Simulation summary

Crystal	Symmetry	System	Theory	Result
trigonal gallium aluminum arsenide GaAl2As3	P3m1, #156	(0001) biaxial strain, ε_∥ = +3.6%, ε_⊥ = 0	DFT-HSE06	mean nearest-neighbor separation 2.485 angstrom; minimum first-shell distance around Al 2.481 angstrom; maximum first-shell Al–neighbour separation r_max 2.527 angstrom
CdSnSeTe	-	nanosheet, biaxially strained in plane by -1%	DFT-r2SCAN	mean nearest-neighbor separation 2.761 angstrom; thickness between the outermost atoms 5.169 angstrom; minimum first-shell distance around Te 2.707 angstrom; maximum first-shell Te–neighbour separation r_max 2.707 angstrom
monoclinic ordered TiBr1.5Cl0.5I	Pm, #6	[001]–[010] shear strain: +3%	HSE06+D3	mean nearest-neighbor separation 2.538 angstrom; minimum first-shell distance around I 2.713 angstrom; maximum first-shell I–neighbour separation r_max 2.830 angstrom
orthorhombic BaSiO3 (barium metasilicate)	P212121, #19	(001) biaxial strain, ε_∥ = +2.4%, ε_⊥ = 0	DFT-r2SCAN	mean nearest-neighbor separation 1.824 angstrom; minimum first-shell distance around Ba 2.629 angstrom; maximum first-shell Ba–neighbour separation r_max 3.054 angstrom
monoclinic Ni3S4 (trinickel tetrasulfide)	C2/m, #12	with the lattice vectors of Ni3Se4	DFT-r2SCAN	mean nearest-neighbor separation 2.334 angstrom; avg. 1NN shell distance (S site) 2.419 angstrom
tetragonal intermetallic Hf8NiCo3	P4/mmm, #123	(001) biaxial strain, ε_∥ = +2.25%, ε_⊥ = 0	DFT-r2SCAN	mean nearest-neighbor separation 2.795 angstrom; minimum first-shell distance around Hf 2.778 angstrom; maximum first-shell Hf–neighbour separation r_max 3.239 angstrom
HfPtTe4	P2/m	on the lattice of TiPtTe4	r2SCAN+D3(BJ)	mean nearest-neighbor separation 2.745 angstrom; average Hf-site bond length (6 nearest neighbors) 2.849 angstrom
trigonal intermetallic Cu2Al3	P-3m1, #164	(10-10) biaxial strain, ε_∥ = +1.6%, ε_⊥ = 0	DFT-r2SCAN	mean nearest-neighbor separation 2.489 angstrom; minimum first-shell distance around Cu 2.483 angstrom; maximum first-shell Cu–neighbour separation r_max 2.905 angstrom